amorphous indium zinc oxide with an atomic In:Zn ratio of 5:1, O atom (bonded to 1 In and 3 Zn at 1.91 to 2.26 Å), pristine, quenched model 3
functional: r2SCAN
remark: such values missed their lab check; a learned potential made the glass
quadrupole coupling C_Q of ¹⁷O: -2.78 MHz
field-gradient asymmetry η: 0.66

alpha-As2Te3 in C2/m, interstitial Pt
functional: r2SCAN+rVV10
distance from the Pt atom to its nearest neighbour, Te (charge +4): 2.70 Å
distance from the Pt atom to its nearest neighbour, As (charge +3): 2.46 Å
distance from the Pt atom to its nearest neighbour, As (charge +2): 2.47 Å
distance from the Pt atom to its nearest neighbour, As (charge 0): 2.47 Å

hydroxylated bixbyite In2O3(111) substrate with 3.4 × 10¹⁴ bridging OH groups/cm², O atom (bonded to H and C, and to In of the surface; donating an H bond to O) of intact adsorbed HCOOH, surface coverage 0.56 nm⁻²
functional: HSE06 ΔSCF on r2SCAN+rVV10 geometries
remark: not checked against measurements; at best metastable, as a reacted form is lower
core-level O 1s binding-energy shift (relative to O bonded to H and C in gaseous HCOOH): -4.30 eV

reaction SiH2I2* → SiH2I* + I* on Si-terminated tetragonal WSi2(112) precovered with 9.6 CO per nm², in-plane cell area 1.24 nm²
functional: RPBE//rev-vdW-DF2
remark: the surface itself rearranges; the layer rearranges into a lower form than its reference; an adsorbed state may be short-lived; the layer has a lower arrangement that the search missed; the barrier may be too high, as the path starts above the reactants' lowest state; counts from the reactant's rearranged layer; the top may be too high, as its layer is in a higher form than the reactant's; the search may have missed a lower arrangement of the layer; may include a further rebuilding of the surface; the layer is metastable; only an estimate, as no saddle converged; the reactant is unbound in this method, so this means little
activation barrier from the adsorbed reactant: 1.78 eV

rutile (titanium dioxide), vanadium substitutional on Ti, charge 0, spin 1/2, about C2v symmetry, nucleus: Ti with 6 O at 1.94 to 1.98 Å, 3.58 Å from the atom with the most spin, mean of 4 alike
functional: DD-PBE0 on HSE06 geometries
remark: its structure isn't quite that of the measured centre
net spin on the atom (in its Voronoi cell): 0.008 electrons

α-cristobalite SiO2(101) with 4.9 single silanols per nm², etch step (*O)3Si(CH3) + Cl(g) → (*O)3Si(CH2•) + HCl(g) (Cl• taking H), 1.63 nm² cell
functional: HSE06-D3(BJ)//r2SCAN+rVV10 with a ωB97M-V cluster correction
remark: r2SCAN+rVV10 missed its lab check on barriers; semilocal DFT tends to lower or remove radicals' barriers; the product is barely a minimum
reverse barrier (from the adsorbed products): 0.14 eV

bare (100) surface of ZrN, ordered monolayer of the phosphonic acid C4H11O3P (R-PO(OH)2 → RPO3H* + ½ H2, R = butyl), grafting density 4.77 molecules/nm², 1 per simulation cell
functional: BEEF-vdW on rev-vdW-DF2 geometries
remark: not checked against measurements
reaction energy per molecule (from the uncoated surface and the gas, negative if favourable): -3.74 eV
work function of the uncoated surface: 2.71 eV

beta-gallium oxide, Cl_O-Ca_Ga pair, charge +2, spin 1, on the Ga site with 4 O at a mean 1.84 Å and the O site with 3 Ga at a mean 1.91 Å, about C1 symmetry
functional: HSE06
net spin on all the Ca atoms: 0.01 electrons
net spin on all the Cl atoms: 0.01 electrons
net spin on all the Ga atoms: -0.04 electrons
net spin on all the O atoms: 2.02 electrons

α-tin monoxide, V_O-N_O pair, charge -1, atom: Sn with 1 N at 2.15 Å and 2 O at 2.27 to 2.32 Å, 2.2 Å from the defect
functional: r2SCAN
Bader charge of Sn (ground state): 0.99 e
change in the Bader charge of Sn (from the perfect crystal): -0.33 e

cubic magnesium oxide in Fm-3m, vanadium substitutional on Mg, lowest formation energy configuration for each q
functional: HSE06
remark: the supercell may bias an open shell's anisotropy; not checked against measurements
transition level above the valence band top at a hydrostatic volume change of -1.5% (+1/0): 3.739 eV
transition level above the valence band top at a hydrostatic volume change of +1.5% (+1/0): 3.694 eV
transition level above the valence band top at -2% biaxial strain in the (001) plane in the most favourable orientation (+1/0): 3.737 eV
transition level above the valence band top at +2% biaxial strain in the (001) plane in the most favourable orientation (+1/0): 3.666 eV
transition level above the valence band top at -1% strain under uniaxial stress along [110] in the most favourable orientation (+1/0): 3.695 eV
transition level above the valence band top at +1% strain under uniaxial stress along [110] in the most favourable orientation (+1/0): 3.661 eV

Ag in Fm-3m, In-Mn pair (In on Ag's site and Mn on Ag's site), 108-site supercell, 4.11 Å apart, on lattice sites 4.11 Å apart, sharing 4 host neighbours
functional: PBEsol on rescaled r2SCAN geometries
remark: the same calculation in r2SCAN missed its lab check on indium's pairs in Cu and Ag
binding energy (positive if they attract): -0.009 eV

clean Si(100)-p(2×2) buckled-dimer surface after addition of 8.5 Cl atoms per nm², recoil ejection of SiCl2 from the surface, 6.226 eV center-of-mass recoil of SiCl2 along the outward normal, with its Si atom 3.57 Å below the highest atom and 2 Si-Si bonds to the substrate, cell area 1.18 nm², T = 0 K, one trajectory
functional: r2SCAN molecular dynamics
kinetic energy of the SiCl2 along the normal (at 401.81 fs): 0.17 eV
kinetic energy of the SiCl2 along the normal (at 489.25 fs): 0.17 eV
kinetic energy of the SiCl2 along the normal (at 572.72 fs): 0.18 eV

amorphous indium zinc oxide with an atomic In:Zn ratio of 1:2, O atom (neighbours Zn at 2.01 Å (which has 4 O), Zn at 2.01 Å (5 O), In at 2.14 Å (6 O), In at 2.22 Å (6 O); 3.49 Å from the defect) at an O vacancy holding one H (charge +1; as H on metal; the missing O was bonded to 2 In and 2 Zn; nearest metals Zn at 1.9 Å, In at 2.1 Å, In at 2.2 Å, Zn at 2.7 Å and Zn at 3.4 Å)
functional: r2SCAN
remark: not checked against measurements; a learned potential made the glass; includes a lasting rearrangement of the glass; without the cell's charged background, about 0.2 eV higher per unit of positive charge; with the core hole its sign may differ
initial-state O 1s binding-energy shift (relative to its element's mean in the defect-free film): -0.20 eV
initial-state O 1s binding-energy shift (relative to the same atom without the defect): -0.35 eV

the gas-phase protolysis ZnCl2 + (CH3)3CNH2 → Zn((CH3)3CNH)Cl + HCl
functional: PBE0-D3(BJ)//ωB97X-D3(BJ)
reaction enthalpy at 298 K: 102.4 kJ/mol

amorphous indium gallium oxide with an atomic In:Ga ratio of 1:5, Ga atom (with a share of the trapped electrons; neighbours O at 1.91, 1.91 and 1.94 Å; nearest metal Ga at 2.49 Å; 2.48 Å from the defect) at an O vacancy holding one H (charge -1; as H on metal; the missing O was bonded to 3 Ga; nearest metals Ga at 1.6 Å, Ga at 1.8 Å, Ga at 2.5 Å, Ga at 3.4 Å and Ga at 3.6 Å)
functional: r2SCAN ΔSCF
remark: not checked against measurements; a learned potential made the glass; metals trap two of the electrons, and in HSE06 such forms are almost never as stable as charge +1; without the cell's charged background, about 0.2 eV higher per unit of positive charge
core-level Ga 2p binding-energy shift (relative to its element's mean in the defect-free film): -0.62 eV

reaction Al(CH3CH(CH2)CH3)(N(CH3)2)* → Al(CH3CH(CH2)CH3)* + N(CH3)2* on Al-terminated D023-ZrAl3(110)
functional: harmonic transition-state theory on r2SCAN+rVV10//rev-vdW-DF2
remark: the same calculation in rev-vdW-DF2 missed its lab check on barriers
log10 of the forward rate constant in s⁻¹ (200 °C): 5.3
log10 of the forward rate constant in s⁻¹ (300 °C): 6.8
log10 of the forward rate constant in s⁻¹ (400 °C): 7.8
log10 of the backward rate constant in s⁻¹ (300 °C, per site at unit coverages): 6.0